Calculated properties

When single-layer SnSe with the SnS-type structure (at +2% strain along the zigzag axis with the other axis held, uniform polarization reversal at fixed lattice, s is the path length over all atoms) is calculated with r2SCAN+rVV10 (remark: not checked against measurements), the off-centre displacement of the metal atoms along the armchair axis at s = 0.1 Å is 0.32 angstrom, the off-centre displacement of the metal atoms along the armchair axis at s = 0.19 Å is 0.26 angstrom, the off-centre displacement of the metal atoms along the armchair axis at s = 0.3 Å is 0.17 angstrom, the off-centre displacement of the metal atoms along the armchair axis at s = 0.42 Å is 0.07 angstrom and the off-centre displacement of the metal atoms along the armchair axis at s = 0.52 Å is 0.00 angstrom.